Calculated properties

Calculations on trigonal Mg3Cd3S5Se (space group P3m1, no. 156) with r2SCAN yield a hole mass (harmonic mean over directions) of 0.608 m_e. With PBEsol, we obtain for monoclinic Mg4ZnCdO6 (space group Pm, no. 6) (biaxial ε∥ = -1%, (001) plane) (remark: doubtful) a hole mass (harmonic mean over directions) of 1.508 m_e. Calculations on orthorhombic silicon diselenide (biaxial ε∥ = +0.75%, (001) plane) with rev-vdW-DF2 yield a hole mass (harmonic mean over directions) of 1.265 m_e. With LDA, we obtain for PbGeO2 (space group P4/nmm) a hole mass (harmonic mean over directions) of 1.092 m_e. Calculations on rhombohedral BaCdF2Cl2 (space group R-3m, no. 166) with PBE (remark: doubtful) yield a hole mass (harmonic mean over directions) of 4.410 m_e. With PBEsol, we obtain for orthorhombic NaTlZn2F6 (space group Pmm2, no. 25) (P = 5 GPa) (remark: doubtful) a hole mass (harmonic mean over directions) of 1.422 m_e. Calculations on rhombohedral octalithium stannate (space group R-3, no. 148) with PBE (remark: doubtful) yield a hole mass (harmonic mean over directions) of 2.007 m_e. With r2SCAN, we obtain for a nanosheet of Sb2AsPO8 (remark: doubtful) a hole mass (harmonic mean over directions) of 0.876 m_e. Calculations on GeSi5N8 (space group Pm) (-1% biaxial strain in the (010) plane) with MS2 yield a hole mass (harmonic mean over directions) of 1.049 m_e. Calculations on 2H-silicon carbide ([0001] axis strained uniaxially by -0.5%) with rSCAN yield a hole mass (harmonic mean over directions) of 0.750 m_e. Measurements on unstrained SiC (phase not stated) find a hole mass of 1 m_e. With r2SCAN, we obtain for hexagonal AlB5N6 (space group P-62m, no. 189) ([1-100] axis strained uniaxially by +3%) (remark: doubtful) a hole mass (harmonic mean over directions) of 1.165 m_e. Calculations on Ba2CdGe2O7 (space group P-421m) (on the lattice of Ba2ZnGe2O7) with r2SCAN (remark: doubtful) yield a hole mass (harmonic mean over directions) of 1.581 m_e. Calculations on cassiterite (stannic oxide) (biaxial ε∥ = -1%, (001) plane) with PBE yield a hole mass (harmonic mean over directions) of 1.426 m_e, an energy relative to the unstrained cell of 2.298 meV/atom and a mean in-plane stress, positive in tension of -2.689 GPa. Calculations on hexagonal Mg5ZnO6 (space group P-6m2, no. 187) with r2SCAN yield a hole mass (harmonic mean over directions) of 2.885 m_e. With PBEsol, we obtain for trigonal Cd5MgS5Se (space group P3m1, no. 156) a hole mass (harmonic mean over directions) of 0.395 m_e. Calculations on trigonal CaZn2P2 (space group P-3m1, no. 164) (biaxial ε∥ = +0.75%, (11-20) plane) with GLLB-SC yield a hole mass (harmonic mean over directions) of 0.258 m_e.